Calculated properties

* V_C near the polar-face nitrided SiO$_2$–4H-SiC interface, 1.3 Å into the 4H-SiC from interface 1, the Si face, (0001), of 4H-SiC against nitrided SiO2, at a site bonded to 4 Si: HSE06 (remark: one site in one model; the defect moves or rebonds away from this site) integrated spin density in charge state +1 1 μB, d$_{min}$(Si–Si) across the vacancy, q = +1 3.05 Å, Hirshfeld spin on the main spin-bearing atom, Si, q = +1 0.33 μB
* N replacing O, with added H, close to the interface of the a-SiO$_2$/a-InGaZnO$_4$ heterostructure, model no. 2, 6.4 Å into the amorphous InGaZnO4 from interface 1: HSE06 (remark: one site in one model; its depth differs with its charge) integrated spin density in charge state +6 0.00 μB
* V_O + N near the interface of m-HfO$_2$(001) on amorphous SiO$_2$, 2.5 Å into the monoclinic HfO2 from interface 1: HSE06 (remark: one site in one model) integrated spin density in charge state +4 1 μB, shortest bond length of the N atom, to O, charge state +4 1.319 Å, IAO-based partial atomic charge on N at total charge +4 0.09 e, Hirshfeld spin on the main spin-bearing atom, N, q = +4 0.49 μB
* O-vacancy defect near the interface of an amorphous La$_2$O$_3$ film on amorphous SiO$_2$, 6.0 Å into the amorphous SiO2 from interface 1, at a site bonded to 2 Si: HSE06 (remark: one site in one model) integrated spin density in charge state +1 1 μB, d$_{min}$(Si–Si) across the vacancy, q = +1 3.14 Å, Hirshfeld spin on the main spin-bearing atom, Si, q = +1 0.69 μB
* V_O–S complex near the a-HfO$_2$/a-In$_2$O$_3$ interface, 6.5 Å into the amorphous In2O3 from interface 1: HSE06 (remark: one site in one model) integrated spin density in charge state +1 1 μB, shortest bond length of the S atom, to In, charge state +1 2.557 Å, IAO-based partial atomic charge on S at total charge +1 -0.26 e, Hirshfeld spin on the main spin-bearing atom, O, q = +1 0.57 μB
* C_O-H complex near the amorphous Al$_2$O$_3$/bixbyite In$_2$O$_3$(001) interface, 6.2 Å into the bixbyite In2O3 from interface 1: HSE06 (remark: one site in one model) integrated spin density in charge state +2 1 μB, Hirshfeld spin on the main spin-bearing atom, C, q = +2 0.38 μB
* interstitial O near the Si$_2$N$_2$O/Si(001) interface, 8.2 Å into the Si from interface 1, bonded to 2 Si at charge 0: HSE06 (remark: one site in one model) integrated spin density in charge state 0 0.00 μB, shortest bond length of the O atom, to Si, charge state 0 1.618 Å, IAO-based partial atomic charge on O at total charge 0 -0.92 e
* germanium dangling bond with three germanium neighbors after chlorine addition, close to the interface of GeO$_2$ with Ge(001), 0.8 Å into the Ge from interface 1: HSE06 (remark: one site in one model) integrated spin density in charge state 0 0.00 μB, shortest bond length of the Cl atom, to Ge, charge state 0 2.170 Å, IAO-based partial atomic charge on Cl at total charge 0 -0.25 e
* O vacancy with added 2 H near the interface of Al-doped HfO2/SiO2 on Si(001), 0.5 Å into the amorphous SiO2 from interface 2, the first interface of SiO2 with HfO2: HSE06 (remark: one site in one model) integrated spin density in charge state 0 0.00 μB
* one B atom on free-standing monolayer h-BN with a 21.8° tilt boundary of pentagons and heptagons, with B-B bonds, the relaxed defect's two sides differ, and one is called the upper, where it lands from below: r2SCAN+rVV10 (remark: bonds of the sheet break open) total spin magnetic moment 1 μB
* O vacancy with added N near the Al$_2$SiO$_5$/GaN(0001) interface, 0.8 Å into the amorphous Al2SiO5 from interface 1, the Ga face, (0001), of GaN against Al2SiO5: HSE06 (remark: one site in one model) integrated spin density in charge state +2 1 μB, shortest bond length of the N atom, to O, charge state +2 1.385 Å, IAO-based partial atomic charge on N at total charge +2 -0.30 e, Hirshfeld spin on the main spin-bearing atom, N, q = +2 0.64 μB
* one N atom on free-standing graphene with a six-atom hole (one ring) whose 6 rim atoms each carry one H, where it lands: RPBE-D3(0) on r2SCAN+rVV10 geometries (remark: bonds of the sheet break open) total spin magnetic moment 1 μB